Calculated properties

## oxygen vacancy occupied by one hydrogen atom in low-density amorphous InGaZnO4 (ρ = 5.53 g/cm³), defect charge +1, H bridging Zn and In at 1.82 and 1.90 Å respectively, H to nearest O 2.58 Å
r2SCAN results
remark: a learned potential made the glass; this method's wavenumbers just missed their lab check
highest hydrogen mode frequency, harmonic: 1222 cm^-1
Bader charge of the hydrogen atom: -0.42 e

## one H atom captured in an O vacancy in a-InGaZnO_x (In:Ga:Zn = 5:1:6), defect charge +1, H bridging Zn and In at 1.81 and 1.93 Å respectively, H to nearest O 2.76 Å
r2SCAN results
remark: a learned potential made the glass; this method's wavenumbers just missed their lab check
highest hydrogen mode frequency, harmonic: 1356 cm^-1
Bader charge of the hydrogen atom: -0.46 e

## amorphous indium gallium oxide (In:Ga = 2:1 in atomic ratio) with interstitial hydrogen, charge: -1, H–In bonds: 1.79 Å and 2.27 Å, nearest O to H: 2.51 Å
r2SCAN results
remark: a learned potential made the glass; this method's wavenumbers just missed their lab check
highest hydrogen mode frequency, harmonic: 1571 cm^-1
Bader charge of the hydrogen atom: -0.42 e

## one H atom captured in an O vacancy in a-InGaZnO_x (In:Ga:Zn = 1:1:2), +1 charge state, H coordinated to two Zn (1.68, 1.77 Å) and one In (2.25 Å), nearest O 2.73 Å from H
r2SCAN results
remark: a learned potential made the glass; this method's wavenumbers just missed their lab check
highest hydrogen mode frequency, harmonic: 1362 cm^-1
Bader charge of the hydrogen atom: -0.45 e

## interstitial H in amorphous In-Ga-Zn oxide (In:Ga:Zn = 1:4:1), charge -1, with H bonded to Zn at 1.65 Å, Zn at 1.69 Å, and 2.41 Å from the nearest O
r2SCAN results
remark: a learned potential made the glass; this method's wavenumbers just missed their lab check
highest hydrogen mode frequency, harmonic: 1492 cm^-1
Bader charge of the hydrogen atom: -0.42 e

## amorphous indium zinc oxide (In:Zn = 2:1 in atomic ratio) with interstitial hydrogen, defect charge -1, H bridging Zn and In at 1.67 and 2.04 Å respectively, H to nearest O 2.61 Å
r2SCAN results
remark: a learned potential made the glass; this method's wavenumbers just missed their lab check
highest hydrogen mode frequency, harmonic: 1408 cm^-1
Bader charge of the hydrogen atom: -0.46 e